PBEsol on HSE06 geometries gives Y on Al's site next to Y on Al's site in wurtzite AlN (P63mc) (charge -1, spin 1/2, about Cs symmetry, nucleus: N with 4 Al at 1.87 to 1.94 Å, 3.64 Å from the atom with the most spin) (remark: the sign means little, as η is near 1) a quadrupolar coupling constant CQ for nitrogen-14 of 0.18 MHz.
r2SCAN on HSE06 geometries gives a Li substitutional on Ga paired with a Sc substitutional on Ga (Li(Ga)–Sc(Ga)) in wurtzite GaN (charge 0, spin 1, about Cs symmetry, nucleus: N with 2 Ga at 1.89 Å, 1 Li at 1.94 Å and 1 Sc at 2.02 Å, 3.29 Å from the atom with the most spin) a quadrupolar coupling constant CQ for nitrogen-14 of 1.56 MHz and a Voronoi spin population of the atom of 0.136 electrons.